Calculated properties

substitutional F on the O site in amorphous Ga-Zn-O (Ga:Zn = 1:1), at an O site with original Ga–O bond lengths of 1.85, 1.86 and 1.87 Å by HSE06 (relaxed in HSE06) (remark: a learned potential made the glass; not checked against measurements; one site in one model) => reaction energy of filling the O vacancy (negative if favourable) (from ½F2, charge 0 when empty and +1 when filled, Fermi level at the conduction band minimum) -3.57 eV, reaction energy of filling the O vacancy (negative if favourable) (from ½F2, charge +2 when empty and +1 when filled, Fermi level at the conduction band minimum) -5.44 eV
substitutional Cl on the O site in amorphous In-Ga-O (In:Ga = 1:5), at an O site with original Ga–O bond lengths of 1.87, 1.91 and 1.92 Å by DD-PBE0 (remark: a learned potential made the glass; not checked against measurements; one site in one model; includes a lasting rearrangement of the glass) => reaction energy of filling the O vacancy (negative if favourable) (from ½Cl2, charge 0 when empty and +1 when filled, Fermi level at the conduction band minimum) -1.29 eV, reaction energy of filling the O vacancy (negative if favourable) (from ½Cl2, charge +2 when empty and +1 when filled, Fermi level at the conduction band minimum) -1.93 eV